First-principles data

Q: What does r²SCAN on HSE06 geometries give for platinum on a lattice site neighboring tellurium on a lattice site in diamond cubic Si (charge +1, spin 1/2, about Cs symmetry, nucleus: Si with 3 Si at 2.32 to 2.36 Å and 1 Pt at 2.33 Å, 2.33 Å from the atom with the most spin) (remark: the isotropic part lacks core polarization)?
A: The A_iso(²⁹Si) is -84.4 MHz and the anisotropic ²⁹Si hyperfine constant b (A∥ = a + 2b) is -22.4 MHz.

Q: What does r²SCAN on HSE06 geometries give for a hafnium dopant on a silicon site neighboring a nitrogen dopant on an oxygen site in low quartz (SiO2) (charge +2, spin 1/2, about C1 symmetry, nucleus: Si with 4 O at 1.58 to 1.74 Å, 2.74 Å from the atom with the most spin) (remark: the isotropic part lacks core polarization)?
A: The A_iso(²⁹Si) is 7.09 MHz and the anisotropic ²⁹Si hyperfine constant b (A∥ = a + 2b) is -1.05 MHz.

Q: What does r²SCAN on HSE06 geometries give for a fluorine dopant on an oxygen site neighboring a fluorine dopant on an oxygen site in Si2N2O (Cmc2_1) (charge -1, spin 1/2, about Cs symmetry, nucleus: Si with 1 O at 1.64 Å and 3 N at 1.72 to 1.73 Å, 3.03 Å from the atom with the most spin, mean of 2 alike) (remark: this charge is never the stable one; the isotropic part lacks core polarization)?
A: The A_iso(²⁹Si) is -30.7 MHz and the anisotropic ²⁹Si hyperfine constant b (A∥ = a + 2b) is -1.75 MHz.

Q: What does r²SCAN on HSE06 geometries give for Ir on Si's site in β-Si3N4 (P63/m) (charge 0, spin 1/2, about Cs symmetry, nucleus: Si with 4 N at 1.71 to 1.76 Å, 2.97 Å from the atom with the most spin, mean of 2 alike) (remark: the isotropic part lacks core polarization)?
A: The A_iso(²⁹Si) is -15.2 MHz and the anisotropic ²⁹Si hyperfine constant b (A∥ = a + 2b) is -1.10 MHz.

Task: estimate the r²SCAN on HSE06 geometries result for Mo on Si's site in 4H-SiC (P63mc) (4H polytype, charge -1, spin 3/2, on the quasi-cubic site of Si, about Cs symmetry, nucleus: Si with 4 C at 1.85 to 1.92 Å, 3.12 Å from the atom with the most spin) (remark: the isotropic part lacks core polarization).
Answer: A_iso(²⁹Si) -17.2 MHz and anisotropic ²⁹Si hyperfine constant b (A∥ = a + 2b) -0.73 MHz

Task: estimate the DD-PBE0 on HSE06 geometries result for Al on Si's site next to Al on Si's site in HfSiO4 (I41/amd) (charge -1, spin 1/2, about Cs symmetry, nucleus: Si with 4 O at 1.62 to 1.63 Å, 3.95 Å from the atom with the most spin) (remark: this charge is never the stable one; the isotropic part lacks core polarization).
Answer: A_iso(²⁹Si) 1.12 MHz and anisotropic ²⁹Si hyperfine constant b (A∥ = a + 2b) -0.21 MHz

Task: estimate the HSE06 result for a silicon dopant on a gallium site neighboring a silicon dopant on a gallium site in zinc-blende GaP (charge +1, spin 1/2, about C2v symmetry, nucleus: Si with 4 P at 2.28 to 2.31 Å, part of the defect and with the most spin, mean of 2 alike) (remark: the isotropic part lacks core polarization).
Answer: A_iso(²⁹Si) -341 MHz and anisotropic ²⁹Si hyperfine constant b (A∥ = a + 2b) -12.6 MHz

Task: estimate the HSE06 result for a hafnium dopant on an aluminum site neighboring a silicon dopant on an aluminum site in corundum (Al2O3) (charge -1, spin 1/2, about C3 symmetry, nucleus: Si with 3 O at 1.87 Å, part of the defect and with the most spin) (remark: this charge is never the stable one; the isotropic part lacks core polarization).
Answer: A_iso(²⁹Si) -889 MHz and anisotropic ²⁹Si hyperfine constant b (A∥ = a + 2b) -59.6 MHz

Q: What does PBEsol on HSE06 geometries give for N on O's site next to Si on Ge's site in rutile GeO2 (P42/mnm) (charge 0, spin 1/2, about C2v symmetry, nucleus: Si with 5 O at 1.80 to 1.81 Å and 1 N at 1.89 Å, part of the defect, 1.89 Å from the atom with the most spin) (remark: the isotropic part lacks core polarization)?
A: The A_iso(²⁹Si) is 25.1 MHz and the anisotropic ²⁹Si hyperfine constant b (A∥ = a + 2b) is 0.01 MHz.

Task: estimate the HSE06 result for a mercury dopant on a silicon site in zinc-blende SiGe (an ordered alloy, charge -1, spin 1/2, about Cs symmetry, nucleus: Si with 4 Ge at 2.39 to 2.41 Å, 6.15 Å from the atom with the most spin, mean of 2 alike) (remark: sensitive to the k-mesh; the isotropic part lacks core polarization).
Answer: A_iso(²⁹Si) -13.6 MHz and anisotropic ²⁹Si hyperfine constant b (A∥ = a + 2b) -3.87 MHz